clean Cu(111) compared with amorphous SiO$_2$ with an OH density of 4.1 nm⁻², initial uptake of TiI4 with no inhibitor, precursor at 10 Pa
functional: transition-state theory on rev-vdW-DF2//r2SCAN+rVV10 (no better than guessing on published processes)
remark: this method missed its lab check on sticking probabilities; first steps on ideal surfaces, not a film's selectivity; one patch of a glass that a learned potential made; the limits are for a further step that takes 1 s or no time; the slab has a lower form; this approach missed its lab check on selectivity; uptake on Cu(111) may be too high; uptake on SiO2 may be too low
lower bound on log10 of the ratio of uptake rates, Cu(111) to SiO$_2$, at 550 °C: 1.0
log10(uptake rate on Cu(111) / uptake rate on SiO$_2$) at 550 °C, upper limit: 4.1